Computed values

Formula & Symmetry & Theory & Result \\
\hline
CoPdSi & P4/nmm & r²SCAN & logarithmic derivative of the magnetic moment with respect to volume 4.53; bulk modulus 200 GPa \\
Pd6Au5Ga & Immm & r²SCAN & N(EF) with SOC 0.27 per eV per atom \\